Task: estimate the r2SCAN result for LaNbSe4 (I41/a, tetragonal) (remark: without LO-TO splitting).
Answer: ω_max(Γ) 303 1/cm